Computed values

## sixfold-coordinated site on the α-AlF3 (01-12) surface, reaction Al* + 3 F* + 3 Sn(acac)2(g) → Al vacancy + Al(acac)3(g) + 3 SnF(acac)(g) at a top Al atom (originally bonded to 6 F), 1.92 nm² slab cell
rev-vdW-DF2//r2SCAN+rVV10 results
remark: r2SCAN+rVV10 missed its lab check on which materials etch
overall reaction energy, normalised to the number of atoms removed: 3.12 eV

## HfF4 (100) with one HfF4 unit added, reaction Hf* + 4 F* + 2 CO(g) → HfF4(CO)2(g) at the added Hf atom (originally bonded to 6 F), 1.52 nm² slab cell
ωB97M-V//r2SCAN+rVV10 results
remark: not checked against measurements
overall reaction energy, normalised to the number of atoms removed: 1.60 eV